Crystal; Symmetry; System; Functional; Remark; Net spin moment of the cell [μB]; Largest spin moment on one atom [μB]
Na2ScCrSe4; P2/m; neutral Na vacancy (site 2 of 2), 32-atom cell; r2SCAN; doubtful: the moment doesn't fit the electron count, so bands are partly filled on this k-mesh; 11.44; 3.071